crystal; case; functional; remark; result
loss of one O atom from adsorbed CFO to the Ru(0001) surface, leaving CF* and O*, at an oxygen precoverage of 9.8 atoms per nm²; 1.02 nm² cell; RPBE//rev-vdW-DF2; "the barrier may be too high, as the path starts above the reactants' lowest state; the layer rearranges into a higher form than its reference, and a lower one may exist"; "barrier height from the adsorbed reactant to the transition state 1.69 eV; E_TS − E(separately adsorbed products) 1.57 eV; transition-state energy relative to that on the clean surface, both referenced to the gas phase 1.23 eV"
H2O(ad) → OH(ad) + H(ad) on EtCp/Rh(111) (EtCp precoverage 1.9 × 10¹⁴ cm⁻²); 1.57 nm² cell; optB88-vdW//rev-vdW-DF2; the same calculation in rev-vdW-DF2 missed its lab check on clean surfaces' barriers; "barrier height from the adsorbed reactant to the transition state 0.78 eV; E_TS − E(separately adsorbed products) 0.80 eV; transition-state energy relative to the gas-phase reactant 0.29 eV"